Computed values

Compound & Symmetry & Case & Functional & Result \\
\hline
BeHg$_2$Zn(001) surface & P2$_1$ & 12.6 Å thick layer & GGA-PBEsol & surface energy 0.42 J m-2 \\
MgBe$_4$Au$_3$ & R3 & Va$_{Au}^{0}$ defect, 32-atom host supercell & GGA-PBE & D(E) averaged from about 0.4 eV below to about 0.4 eV above E$_F$ 0.227 states/eV per atom \\